First-principles data

When tetragonal (P42/nmc) ZrO2 with Ce on 25% of the cation sites (stress-free, one quasi-random Zr24Ce8O64 cell) is calculated with PBEsol (remark: not checked against measurements), the one third of the trace of the optical dielectric tensor is 6.20.
We ran r²SCAN on monoclinic (P21/c) Hf0.5Zr0.5O2 with La on 12.5% of the cation sites, Ge on 6.25% of the cation sites and compensating vacancies on 3.12% of the O sites (stress-free, one quasi-random Hf13Zr13La4Ge2O62 cell) (remark: not checked against measurements) and found that its one third of the trace of the optical dielectric tensor is 4.64.
We ran PBEsol on tetragonal (P42/nmc) Hf0.5Zr0.5O2 with Cd on 6.25% of the cation sites and compensating vacancies on 3.12% of the O sites (stress-free, one quasi-random Hf15Zr15Cd2O62 cell) (remark: not checked against measurements; the tetragonal cell is distorted, and is tetragonal only on average) and found that its one third of the trace of the optical dielectric tensor is 5.30.
When t-phase HfO$_2$ (space group P42/nmc) with 3.12 cation% Lu and 3.12 cation% Nb (unstressed, disorder represented by a single Hf$_{30}$LuNbO$_{64}$ quasirandom cell) is calculated with PBEsol (remark: not checked against measurements), the one third of the trace of the optical dielectric tensor is 5.21.
When tetragonal (P42/nmc) Hf0.5Zr0.5O2 with Ti on 12.5% of the cation sites (clamped to the polar phase's (111) plane at 0% biaxial strain, in its own lowest orientation, one quasi-random Hf14Zr14Ti4O64 cell) is calculated with r2SCAN+rVV10 (remark: not checked against measurements; the tetragonal cell is distorted, and is tetragonal only on average), the one third of the trace of the optical dielectric tensor is 5.05.
We ran HSE06 on polar orthorhombic (Pca21) ZrO2 with Ta on 3.12% of the cation sites and N on 1.56% of the anion sites (stress-free, one quasi-random Zr31TaO63N cell) (remark: not checked against measurements) and found that its one third of the trace of the optical dielectric tensor is 4.76.
When gallium-doped tetragonal ZrO$_2$ (space group P42/nmc) with Ga on 6.25% of its cation sites and compensating vacancies on 1.56% of its O sites (epitaxially strained to the (111) plane of the polar phase at -1% biaxial strain, in its own lowest-energy orientation, single Zr$_{30}$Ga$_2$O$_{63}$ SQS) is calculated with r²SCAN (remark: not checked against measurements), the one third of the trace of the optical dielectric tensor is 4.98.
When Pca2₁ Hf$_{0.5}$Zr$_{0.5}$O$_2$ with 18.8% Cr on cation sites, compensated by vacancies on 4.69% of O sites (unstressed, disorder represented by a single Hf$_{13}$Zr$_{13}$Cr$_6$O$_{61}$ quasirandom cell) is calculated with PBEsol (remark: not checked against measurements), the one third of the trace of the optical dielectric tensor is 5.65.
When La/Nb co-substituted HfO$_2$ (monoclinic, P21/c) with cation fractions of 6.25% and 6.25%, respectively (unstressed, disorder represented by a single Hf$_{28}$La$_2$Nb$_2$O$_{64}$ quasirandom cell) is calculated with HSE06 (remark: not checked against measurements), the one third of the trace of the optical dielectric tensor is 4.35.
We ran LDA on Y/Ta co-substituted ZrO$_2$ (monoclinic, P21/c) with cation fractions of 12.5% and 12.5%, respectively (unstressed, disorder represented by a single Zr$_{24}$Y$_4$Ta$_4$O$_{64}$ quasirandom cell) (remark: not checked against measurements) and found that its one third of the trace of the optical dielectric tensor is 5.29.
We ran r2SCAN+rVV10 on gallium-doped tetragonal Hf$_{0.5}$Zr$_{0.5}$O$_2$ (space group P42/nmc) with Ga on 12.5% of its cation sites and compensating vacancies on 3.12% of its O sites (epitaxially strained to the (111) plane of the polar phase at -2% biaxial strain, in its own lowest-energy orientation, single Hf$_{14}$Zr$_{14}$Ga$_4$O$_{62}$ SQS) (remark: not checked against measurements; the tetragonal cell is distorted, and is tetragonal only on average) and found that its one third of the trace of the optical dielectric tensor is 4.78.
When tetragonal (P42/nmc) HfO2 with Al on 6.25% of the cation sites, Y on 6.25% of the cation sites and compensating vacancies on 3.12% of the O sites (stress-free, one quasi-random Hf28Al2Y2O62 cell) is calculated with LDA (remark: not checked against measurements; the tetragonal cell is distorted, and is tetragonal only on average), the one third of the trace of the optical dielectric tensor is 4.96.
When gallium-doped tetragonal Hf$_{0.5}$Zr$_{0.5}$O$_2$ (space group P42/nmc) with Ga on 6.25% of its cation sites and compensating vacancies on 1.56% of its O sites (epitaxially strained to the (111) plane of the polar phase at -3% biaxial strain, in its own lowest-energy orientation, single Hf$_{15}$Zr$_{15}$Ga$_2$O$_{63}$ SQS) is calculated with r2SCAN+rVV10 (remark: not checked against measurements; the tetragonal cell is distorted, and is tetragonal only on average), the one third of the trace of the optical dielectric tensor is 4.74.
When polar orthorhombic (Pca21) Hf0.5Zr0.5O2 with Gd on 6.25% of the cation sites and F on 3.12% of the anion sites (stress-free, one quasi-random Hf15Zr15Gd2O62F2 cell) is calculated with r2SCAN+rVV10 (remark: not checked against measurements), the one third of the trace of the optical dielectric tensor is 4.79.
When monoclinic (P21/c) Hf0.5Zr0.5O2 with Gd on 12.5% of the cation sites and Nb on 12.5% of the cation sites (stress-free, one quasi-random Hf12Zr12Gd4Nb4O64 cell) is calculated with PBEsol (remark: not checked against measurements), the one third of the trace of the optical dielectric tensor is 5.31.
We ran r2SCAN+rVV10 on tetragonal (P42/nmc) Hf0.5Zr0.5O2 with Gd on 6.25% of the cation sites and compensating vacancies on 1.56% of the O sites (clamped to the polar phase's (111) plane at +2% biaxial strain, in its own lowest orientation, one quasi-random Hf15Zr15Gd2O63 cell) (remark: not checked against measurements; the tetragonal cell is distorted, and is tetragonal only on average) and found that its one third of the trace of the optical dielectric tensor is 4.80.